orthorhombic Rh₂Te (Cmcm, #63) by DFT (PBE) -> E_form -0.19 eV atom⁻¹